Simulation summary

Compound & System & Theory & Remark & ²⁹Si Fermi contact term [MHz] & Anisotropic ²⁹Si hyperfine constant b (A∥ = a + 2b) [MHz] \\
\hline
diamond cubic silicon & Al-vacancy complex (AlSi–VSi), charge 0, spin 1/2, about C2h symmetry, nucleus: Si with 4 Si at 2.36 to 2.39 Å, 4.0 Å from the atom with the most spin, mean of 2 alike & DD-PBE0 on HSE06 geometries & sensitive to the k-mesh; the isotropic part lacks core polarization & -6.05 & -1.78 \\